Calculated properties

crystal & symmetry & case & method & V/N [A^3/atom] \\
\hline
As2OSeS & P1 & -0.8% biaxial strain in the (010) plane & PET-MAD-S 1.6+D3(BJ) (machine-learned potential) & 21.4 \\